* Au3SnSb [P21/m]: r2SCAN+rVV10 calculated energy gap including spin-orbit interaction 0.00 eV